- amorphous Al2O3 between W(110) electrodes, model's only W atom bonded to seven W and two O in the electrode in a stack: PBEsol on r2SCAN geometries (remark: atoms' shifts narrowly missed their lab check; one small model of the interface; the stack has a lower, rebuilt form) W 4f initial-state BE shift from the mean line within the electrode 0.50 eV